Calculations on the reaction Si-H + H2S → Si-SH + H2 of one molecule with one Si-H bond in hydrogenated amorphous silicon carbide (SiC:H) with 42% H (modelled as Si40C44H60) (at one 1.49 Å bond picked as typical, with the attacked Si bonded to 2 H and 2 C, and the leaving H to 1 Si, before the molecule comes) with r2SCAN+rVV10 (remark: the glass is a bond-switching model) yield a q_Bader(attacked Si) of 2.69 e and a Bader effective charge of the departing H atom of -0.68 e. Calculations on the reaction Si-N + HBr → Si-Br + H-N of one molecule with one Si-N bond in amorphous-phase Hf2Si2O5N2 (at one 1.78 Å bond picked for a low transition state, with the attacked Si bonded to 2 O and 2 N, and the leaving N to 1 Si and 3 Hf at angles of 98°, 112° and 136° to the bond, with the molecule beside it, before it reacts) with r2SCAN+rVV10 (remark: a learned potential made the glass; other bonds change too) yield a q_Bader(attacked Si) of 3.15 e, a Bader effective charge of the departing N atom of -1.99 e, a Bader charge on the Br atom of the molecule of -0.20 e and a net atomic charge of the transferred H from Bader analysis of 0.24 e. With r2SCAN+rVV10, we obtain for the reaction Si-O + NH3 → Si-NH2 + H-O of one molecule with one Si-O bond in borosilicate glass with four B to 15 Si (modelled as Si30B8O72) (at one 1.61 Å bond picked as typical, with the attacked Si bonded to 4 O, and the leaving O to 2 Si at an angle of 144° to the bond, before the molecule comes) (remark: the glass is a bond-switching model) a q_Bader(attacked Si) of 3.28 e and a Bader effective charge of the departing O atom of -1.63 e. With r2SCAN+rVV10, we obtain for the reaction Si-Si + CH3OH → Si-OCH3 + H-Si of one molecule with one Si-Si bond in amorphous H12Si108 (a-Si:H, 10 at.% H) (at one 2.29 Å bond picked as typical, with the attacked Si bonded to 2 H and 2 Si, and the leaving Si to 4 Si at angles of 101°, 103° and 132° to the bond, at the transition state) (remark: a learned potential made the glass; other bonds change too; the highest of 2 saddles; the attacked bond doesn't fully break; a higher saddle may lie on the way) a q_Bader(attacked Si) of 1.45 e, a Bader effective charge of the departing Si atom of 0.02 e, a Bader charge on the O atom of the molecule of -1.30 e and a net atomic charge of the transferred H from Bader analysis of -0.42 e.